Computed values

Compound & Space group & Case & Theory & Remark & Result \\
\hline
Os2Al3 & I4/mmm & interstitial Os, in an open site, not as a dumbbell, lowest such form found & r2SCAN + dilute-defect thermodynamics & not checked against measurements; uses lower magnetic states in which it wasn't relaxed & effective formation energy at 300 °C in the stoichiometric crystal 7.18 eV; E$_f$^eff (300 °C, 0.2 at.% excess Al) 7.98 eV; E$_f$^eff (300 °C, 0.2 at.% excess Os) 6.38 eV \\
AlSc & Pm$\bar{3}$m, #221 & Sc vacancy & r2SCAN + dilute-defect thermodynamics & this method missed its lab check on diffusion in compounds & effective formation energy at 300 °C in the stoichiometric crystal 0.74 eV; E$_f$^eff (300 °C, 0.2 at.% excess Al) 0.17 eV; E$_f$^eff (300 °C, 0.2 at.% excess Sc) 1.15 eV \\